With rVV10, we obtain for AlCu4Mg [F-43m] a density of states within about 0.2 eV of the Fermi level of 0.472 states/eV per atom.